First-principles data

Calculations on a complex of a Hf-for-Si substitution and a Ge-for-Si substitution in beta-silicon nitride (net spin 1 μB at charge -1 and 0 μB at charge -2, in a metastable form at charge -1) with r²SCAN (remark: it has rearranged away from the named sites; one charge is never the lowest (negative U); one vibration describes it poorly; such barriers missed their lab check, and real ones can be far lower) yield a classical capture barrier from the configuration-coordinate curves (electron capture at charge -1) of 1.73 eV, a Marcus capture barrier (electron capture at charge -1) of 0.37 eV, a classical capture barrier from the configuration-coordinate curves (hole capture at charge -2) of 0.95 eV and a Marcus capture barrier (hole capture at charge -2) of 0.19 eV.